First-principles data

* Ge2SbAsF10 in P1, #1: SCAN (remark: doubtful: it includes the strain energy of another functional's geometry) energy of mixing from GeSbF5 and GeAsF5 in the P1 structure 2.779 meV/atom